- IrNiCu (No. 107): HISS lowest optical-branch frequency at the BZ center (negative for an imaginary mode) 133.2 cm^-1
- B5N4As (No. 44): PET-OMat-S (machine-learned potential) isotropic shear modulus μ (Hill approximation) 272.1 GPa, Young's modulus (Voigt–Reuss–Hill average) 616.9 GPa, Poisson's ratio νH in the Hill approximation 0.134, HV (empirical estimate) 41.08 GPa, polycrystalline longitudinal sound velocity 12.30 km s⁻¹, shear sound speed (polycrystalline) 8.001 km s⁻¹
- Sb3GaAlN5 (No. 160): HSE06 hybrid DFT E_form 0.25 eV atom⁻¹
- NbPtGa (No. 216), uniaxially strained by +2% along [001]: HSE06 hybrid DFT theoretical energy band gap 0.93 eV